First-principles data

1. trigonal Pt2In3 (P-3m1, #164): PBEsol electronic DOS in a window of about ±0.4 eV centered on the Fermi energy 0.242 states/eV per atom